DFT-r2SCAN predicts that the tetragonal ordered Ba2.5Ca0.5Mg2(101) surface (space group #123) (12.6 Å slab) has a work function of 2.66 eV.
DFT-PBEsol gives a neutral P-on-Br antisite in Zn2PBr (space group I-42d) (32-atom cell) (remark: doubtful: the moment doesn't fit the electron count, so bands are partly filled on this k-mesh) a net spin moment of the cell of 0.653 μB and a largest spin moment on one atom of 0.097 μB.